| Crystal | Symmetry | System | experimental value | Theory | Remark | Result |
|---|---|---|---|---|---|---|
| IrPdNi4Ge4Si2 | I4mm | - | - | optB88-vdW | - | electronic density of states near the Fermi level (within about 0.4 eV) 0.470 states/eV per atom |
| ZrNi8 | I4/mmm | spins alternating (001) planes | - | PBEsol | - | electronic density of states near the Fermi level (within about 0.4 eV) 1.584 states/eV per atom; maximum local spin moment 0.000 μB; total energy minus that of the run with ferromagnetic starting moments 3.49 meV per Ni atom |
| Ta6O | C2/m | at 6 GPa | - | r2SCAN | - | electronic density of states near the Fermi level (within about 0.4 eV) 0.576 states/eV per atom |
| MnAlGe | Pmmn | spins up-down-up-down | MnAlGe (Cu2Sb type, P4/nmm): ordered moment 1.7 μB (for Mn, M(I) site) | PBEsol | - | electronic density of states near the Fermi level (within about 0.4 eV) 0.844 states/eV per atom; maximum local spin moment 2.000 μB |
| CaPdSn | P21/c, monoclinic | - | - | HSE12s | - | electronic density of states near the Fermi level (within about 0.4 eV) 0.328 states/eV per atom |
| Hf2C | Pnma, orthorhombic | - | - | r2SCAN | - | electronic density of states near the Fermi level (within about 0.4 eV) 0.518 states/eV per atom |
| LuNi2Si3 | I4/mmm | - | - | WC | - | electronic density of states near the Fermi level (within about 0.4 eV) 0.470 states/eV per atom |
| RhSn2 | Cmce | -2% uniaxial strain along [100] | - | PBEsol | doubtful: the average over energy may be far from the value at the Fermi level itself, and can even change the other way | electronic density of states near the Fermi level (within about 0.4 eV) 0.388 states/eV per atom |
| C6H12AgN2O8 | P-1 | +1.2% biaxial strain in the (001) plane | - | r2SCAN+D3(BJ)-ATM | - | electronic density of states near the Fermi level (within about 0.4 eV) 0.097 states/eV per atom |
| VMoAlGe3 | Cm | - | - | PBEsol | - | electronic density of states near the Fermi level (within about 0.4 eV) 0.523 states/eV per atom |
| Ni2AlIn | Pmma | +1.2% shear strain between [010] and [100] | - | PBEsol | - | electronic density of states near the Fermi level (within about 0.4 eV) 0.471 states/eV per atom; E_strained − E_unstrained 0.344 meV atom⁻¹; shear stress σ_s 0.614 GPa |
| Fe2Pd3 | Cmcm, orthorhombic | spins up-down-up-down | - | PBEsol | - | electronic density of states near the Fermi level (within about 0.4 eV) 1.238 states/eV per atom; maximum local spin moment 2.926 μB; energy difference E − E(ferromagnetic start) 158.7 meV per Fe atom |
| Sc3CoAg2 | Cmmm, orthorhombic | -1.2% biaxial strain in the (001) plane | - | HISS | - | electronic density of states near the Fermi level (within about 0.4 eV) 0.509 states/eV per atom; E_strained − E_unstrained 1.898 meV atom⁻¹; avg. in-plane stress (+ = tension) -1.350 GPa |
| Ti5Co6Cu | Immm | +3% uniaxial strain along [001] | - | r2SCAN | - | electronic density of states near the Fermi level (within about 0.4 eV) 0.912 states/eV per atom; E_strained − E_unstrained 3.797 meV atom⁻¹; uniaxial stress (tension positive) 2.794 GPa |
| SnSeS | P4/mbm, tetragonal | on the lattice of PbSeS | - | mBEEF | - | electronic density of states near the Fermi level (within about 0.4 eV) 0.048 states/eV per atom |
| Ta2WSnS8 | Cm, monoclinic | at 2 GPa | - | vdW-DF3-opt1 | - | electronic density of states near the Fermi level (within about 0.4 eV) 0.385 states/eV per atom |